Calculated properties

formula & space group & case & method & result \\
\hline
Nb2V3Al & No. 194 & (10-10) slab, 4.2 Å thin film & DFT-r2SCAN & mean NN distance 2.387 Å; distance between the top and bottom atomic planes of the slab 2.727 Å; closest atom–atom distance 2.213 Å \\
FeCoTe4 & No. 10 & - & DFT-r2SCAN & net magnetization 0.31 Bohr magnetons per atom \\